Computed values

Task: estimate the r2SCAN result for Co diffusion along the Σ19 (331)[1-10] symmetric tilt grain boundary in fcc Cu (remark: this method missed its lab check).
Answer: energy of substitutional Co relative to the lowest-energy Co configuration there 0.00 eV, energy of the Co–vacancy complex on Cu sites above the most stable Co configuration there 0.84 eV and energy difference between the Co interstitial or interstitialcy and the most stable state of Co there 0.80 eV